First-principles data

When Zn3HgS3Te (space group R3m) (+1.6% axial strain in the [1-100] direction) is calculated with PET-MAD-S 1.6+D3(BJ) (machine-learned potential) (remark: without LO-TO splitting), the maximum zone-center phonon frequency (no LO-TO splitting) is 327 cm^-1.

When MgCd2SeTe2 (space group P3m1) is calculated with EV93 (remark: doubtful), the mean clamped-ion dielectric constant is 6.279 and the mean long-wavelength refractive index is 2.506.

When AlIn4PSb4 (space group R3m) is calculated with PET-MAD-S 1.6 (machine-learned potential), the elastic constant C44 is 20.18 GPa, the Poisson's ratio (Hill) is 0.293, the Vickers hardness (empirical model) is 3.447 GPa, the aggregate compressional wave velocity VP is 3.861 km/s, the aggregate shear-wave velocity VS is 2.089 km/s and the elastic-constant Debye temperature TD is 218.9 K.

We ran DFT-PBEsol on iridium cobalt nickel germanide (Ir2CoNiGe8) (space group I4/mmm) and found that its atomic volume is 16.0 A^3/atom.